First-principles data

Within r2SCAN, In₂Al₅As₅Sb₂ in R3m is found to have an energy of formation of -0.44 eV/atom.
Within r2SCAN0, GaAs in P4₂/mnm (+3.6% (001) biaxial strain, out-of-plane dimension fixed) is found to have a calculated smallest direct gap of 1.586 eV. In the lab, unstrained GaAs (zincblende, F-43m) shows a band gap of 1.4 eV.